Calculated properties

Crystal & Symmetry & Case & Theory & Remark & Result & lab value \\
\hline
monoclinic PbSn3PdFe & C2 & - & GGA-PBE & - & magnetic moment 0.25 μB per atom & - \\
rhombohedral MoZrLi2O6 & R3 & neutral Zr_Mo center, 40-atom cell & GGA-PBE & - & mean outward shift of the defect site's first shell of neighbours 0.152 Å; largest shift of a host atom 0.209 Å & - \\
(010)-oriented monoclinic NiCoFe2 surface & Cm & 7.5 Å film & GGA-PBE & - & surface energy 2.33 J/m² & - \\
(110)-oriented full-Heusler AlMn2V surface & - & 8.1 Å film & GGA-PBE & doubtful & magnetic moment 0.75 μB per atom & - \\
tetragonal hafnium oxide (HfO2) & P4_2/nmc & (100)-oriented surface, 9.0 Å film & r2SCAN+rVV10 & - & electron affinity 1.73 eV & HfO2 (phase not stated): electron affinity 2.7 eV \\
(0001)-oriented quartz-type germanium dioxide surface & - & 9.5 Å film & r²SCAN & - & ionization energy 8.58 eV & - \\
Zr3SiO8 & Cmmm & Sb substituting for Zr (site 2 of 2), 1 in 6 & r²SCAN & doubtful & net spin moment of the cell 0.333 μB; largest spin moment on one atom 0.088 μB & - \\
orthorhombic GeSiO4 & Cmmm & under +2% of biaxial strain in the (001) plane ({001} on the underlying tetragonal axes) & GGA-PBE & - & calculated widest gap near the Fermi level 2.728 eV; calculated gap between filled and empty levels 2.728 eV & - \\
orthorhombic SnAlCuO4 & Imma & - & r2SCAN+D3(BJ) & doubtful & density of states within about 0.4 eV of the Fermi level 0.176 states/eV per atom; spin polarisation near the Fermi level -36.83 % & - \\
(100)-oriented tetragonal ZnYAsO surface & P4/nmm & 7.9 Å film & HSE06@PBE & - & ionization energy 4.09 eV & - \\
orthorhombic HZO (HfZrO4) & Pmmn & - & GGA-PBE & - & formation energy -3.47 eV per atom & - \\
Zn3CdTeSe2S & Cm & - & r²SCAN & - & volume 24.7 Å³ per atom & - \\
(11-20)-oriented rhombohedral Al2NP surface & R3m & 5.2 Å film & GGA-PBEsol & - & electron affinity 4.45 eV & - \\
orthorhombic ZnCd2MgS2O2 & Amm2 & - & PBE+D3(BJ) & - & volume 19.2 Å³ per atom & - \\
monoclinic SnHf2S6 & C2/m & free-standing 2D crystal, 1 layer & r2SCAN+D3(BJ) & - & hole mass (harmonic mean over directions) 0.433 m_e & - \\
rhombohedral In2TeSe & R3m & - & PBE+D3(BJ) & - & volume 31.9 Å³ per atom & - \\
fcc ruthenium & - & - & GGA-PBE & - & bulk modulus 309 GPa & Ru (P63/mmc): bulk modulus 320.8 GPa (300 K) \\
bcc molybdenum & - & neutral V_Mo center, 54-atom cell & GGA-PBEsol & - & mean outward shift of the defect site's first shell of neighbours -0.020 Å; largest shift of a host atom 0.029 Å & - \\
(110)-oriented cubic SnAgLi2 surface & Fm-3m & 4.5 Å film & DFT-LDA & doubtful & shortest distance between two atoms 2.753 Å & - \\
epsilon-GaTe & P-6m2 & Zn substituting for Ga (site 1 of 2), 1 in 16 & MACE-MPA-0+D3(BJ) (machine-learned potential) & - & substitution energy 0.20 eV & - \\
α-silicon nitride & - & Se_N center (site 1 of 4), 1 in 16 & GGA-PBE & - & substitution energy 6.51 eV & - \\
Na2Te & Pnma & - & PBE+D3(BJ) & - & calculated widest gap near the Fermi level 1.609 eV; calculated gap between filled and empty levels 1.609 eV & - \\
rhombohedral GeSi7 & R3 & neutral Si_Ge center, 32-atom cell, Si-rich & vdW-DF-C09 & doubtful: it includes the strain energy of another functional's geometry & formation energy 0.91 eV & - \\
trigonal Pt2Ge & P31m & Ga_Ge center (site 2 of 2), 1 in 9 & GGA-PBE & - & substitution energy -0.32 eV & - \\